## rock-salt BaSe (Fm-3m), (001) surface, 13.3 Å film
GGA-PBE results
surface energy: 0.28 J/m^2

## Zn2SeTe (Cm), under -1.5% of biaxial strain in the (11-20) plane
GGA-PBEsol results
computed largest energy gap near the Fermi level: 0.429 eV
computed E_gap (HOMO-LUMO): 0.429 eV
experiment: unstrained ZnSe0.5Te0.5 (alloy, F-43m): band gap = 2.3 eV

## K4ZnAs2 (potassium zinc arsenide) (R-3m), neutral K self-interstitial, 28-atom cell, from the pure elements
GGA-PBEsol results
defect formation enthalpy ΔHf: 0.59 eV

## ordered W0.4Mo0.6 (Fmmm), (010) slab, 6.7 Å film
EAM (force field) results
surface energy: 2.32 J/m^2

## FeIBr, sheet
GGA-PBEsol results
lattice parameter a: 3.792 Å
mean nearest-neighbor separation: 2.657 Å
separation of the outermost nuclei along the surface normal: 3.091 Å
average distance between Fe and its 6 nearest neighbours: 2.682 Å

## PtPdSi2 (platinum palladium silicide) (Cc), Ga dopant on a Si site (site 2 of 4), 6.25% Ga
GGA-PBE results
lattice parameter a: 7.106 Å
unit cell dimension b: 12.19 Å
lattice constant c: 5.633 Å
average distance from the dopant site to its 8 nearest neighbors: 2.664 Å
per-atom volume change ΔV/V0: 0.328 %

## ordered Mg0.25Zn0.75O (P3m1)
r²SCAN results
lattice parameter a: 3.251 Å
lattice constant c: 10.37 Å

## WSe2 (P63/mmc), neutral W interstitial, under -3% of biaxial strain in the (0001) plane, 24-atom cell, Se-rich
rVV10 results
remark: doubtful: it includes the strain energy of another functional's geometry
defect formation enthalpy ΔHf: 6.54 eV

## D03 Mg3La, (110) slab, 7.9 Å film
r²SCAN results
mean density of states in a window of roughly ±0.2 eV centred on EF: 0.722 states/eV per atom

## HfGe2Si3N8 (C2)
PBE0@PBE results
computed largest energy gap near the Fermi level: 4.156 eV
computed E_gap (HOMO-LUMO): 4.156 eV

## Mn6FeCu (Pm-3)
GGA-PBEsol results
remark: doubtful
mean density of states in a window of roughly ±0.4 eV centred on EF: 1.491 states/eV per atom

## W2MoGe2Si4 (Fmm2), neutral Si vacancy (next to 2 Ge, 3 Mo, 3 Si and 2 W), 27-atom cell, from the pure elements
GGA-PBEsol results
defect formation enthalpy ΔHf: 2.70 eV

## rock salt scandium(III) nitride (Fm-3m), Ga dopant on a Sc site, 1 in 16
GGA-PBE results
computed E_gap (HOMO-LUMO): 0.148 eV

## L12 Ag3In, (111) slab, 12.2 Å film
PW91 results
E_vac − EF: 4.39 eV

## Cr2Tl (I4/mmm), (100) surface, 6.1 Å film
GGA-PBE results
remark: doubtful
mean density of states in a window of roughly ±0.2 eV centred on EF: 0.821 states/eV per atom

## ordered Cs0.5K0.5Br (R-3m)
HSE06@PBE results
computed minimum direct band gap: 5.313 eV

## alpha-bismuth triselenide, 2D slab, 2 layers
r²SCAN+D3(BJ) results
cleaving energy: 0.32 J/m^2

## La3Y3Nb2O14 (lanthanum yttrium niobium oxide) (C2)
WC results
remark: doubtful: it includes the strain energy of another functional's geometry
formation enthalpy: -3.45 eV atom⁻¹

## PbFCl-type SrFCl, (100) slab, 4.2 Å film
vdW-DF2 results
electron affinity χ: 2.10 eV

## BaSrHfTiO6 (Pmmm)
GGA-PBEsol results
electron effective mass: 0.61 m_e

## ordered CdSe0.5Te0.5 (R3m), I dopant on a Te site, under -1.2% of biaxial strain in the (0001) plane ({111} on the underlying cubic axes), 1 in 7
revPBE+D3(BJ) results
remark: doubtful: it includes the strain energy of another functional's geometry
energy of substitution: 0.16 eV

## WMoSe3Te, 2D slab
r²SCAN results
computed bandgap energy: 1.41 eV

## ordered WS1.5Se0.5 (Cm), 2D slab, 2 layers
GGA-PBEsol results
harmonic average of the effective mass of holes over crystal directions: 0.903 m_e

## TiVTe4 (titanium vanadium telluride) (P2/m), 2D slab, 1 layer
PBE+D3(BJ) results
E_vac − EF: 4.71 eV

## NiAl2 intermetallic (P21/m), (010) slab, 5.6 Å film
GGA-PBE results
surface energy: 1.11 J/m^2

## Hf6C5 (hafnium carbide) (C2/m)
GGA-PBEsol results
mean density of states in a window of roughly ±0.4 eV centred on EF: 0.228 states/eV per atom

## Pb7S6Se (C2/m), (110) slab, 8.3 Å film
r²SCAN results
surface energy: 0.37 J/m^2

## alpha-niobium hemicarbide (Pnma), (100) slab, 5.4 Å film
r²SCAN results
mean nearest-neighbor separation: 2.118 Å
slab thickness between the outermost nuclei: 4.036 Å
shortest interatomic distance: 2.087 Å

## YScAlN3 (C2/m), (100) surface, 9.6 Å film
GGA-PBE results
surface energy: 2.00 J/m^2

## Al2NP (R-3m), (11-20) slab, 6.3 Å film
GGA-PBEsol results
surface energy: 0.53 J/m^2

## Hf2CSn MAX phase
WC results
mean density of states in a window of roughly ±0.4 eV centred on EF: 0.345 states/eV per atom

## Sr2Li2AlSn intermetallic (P63mc)
LAK results
mean density of states in a window of roughly ±0.4 eV centred on EF: 0.379 states/eV per atom